- TiMoN2 [P4/mmm]: DFT (r2SCAN) net spin moment 0.0 μB per atom
- As₂Se₃ [R-3m]: vdW-DF-cx computed band gap E_g 0.2 eV; vs lab value: As2Se3 (amorphous): optical gap = 1.76 eV (300 K, liquid quenched)
- zinc-blende FeN [F-43m]: DFT-PBEsol mass per unit volume 6.38 g/cm³, energy relative to competing phases -158 meV/atom, density of states at the Fermi level 0.62 per eV per atom
- Ba₂Ca₂As₂O(001) slab [I4/mmm]: r²SCAN+rVV10 IP 2.4 eV
- Ho₆NiSe₅(131) slab [C2/m], without spin polarization: DFT (r2SCAN) γ_surf 0.8 J/m^2
- Ti₂CuSi₄(131) slab [Cmcm]: DFT (r2SCAN) work function Φ 4.5 eV
- Pt₇InSi₂(112) slab [I4/mmm]: DFT (r2SCAN) work function Φ 4.9 eV
- AlSiCN [P3m1]: diffusion Monte Carlo on cohesion (with LDA's fixed nodes, against r²SCAN+rVV10) diffusion Monte Carlo correction to the cohesive energy -0.13 eV atom⁻¹
- Ca₂PI [R-3m]: hybrid DFT (HSE06) computed smallest direct gap 2.76 eV, mass per unit volume 3.31 g/cm³, energy relative to competing phases -54 meV/atom
- Ti₂V₂O₇ [P-1]: r²SCAN+U computed smallest direct gap 1.14 eV
- MnNi₂(511) slab [Cmmm]: DFT (r2SCAN) work function Φ 4.3 eV
- SiAs₄S₈ [F-43m]: r²SCAN+rVV10 heat of formation -0.2 eV atom⁻¹
- CaP₂ [Pna2₁]: DFT (r2SCAN) net spin moment 0.0 μB per atom
- Mg₂InSbN₄ [Pmn2₁]: AFQMC on cohesion (with the RPA's size correction) cohesive energy from auxiliary-field quantum Monte Carlo 3.939 eV atom⁻¹, correlation share of E_coh 54 %
- Ba2PbO3 [P-1]: hybrid DFT (HSE06) heat of formation -2.1 eV atom⁻¹
- Mg3MnTe4 [I-42m]: DFT (r2SCAN) heat of formation -0.9 eV atom⁻¹